First-principles data

Compound; System; Theory; Remark; (+2/+1) charge transition level above the VBM of amorphous Si₃N₄ [eV]; Trap depth below the conduction band of amorphous Si₃N₄, +2/+1 transition [eV]; (+2/+1) charge transition level above the VBM of amorphous SiO₂ [eV]; Trap depth below the conduction band of amorphous SiO₂, +2/+1 transition [eV]
missing O atom near the SiO₂-on-Si₃N₄ interface; at a depth of 1.4 Å in amorphous SiO₂ from interface 2, 2-fold coordinated by Si; HSE06 hybrid DFT; "one site in one model; a metastable level; this method missed its lab check"; 0.70; 3.75; 3.04; 4.44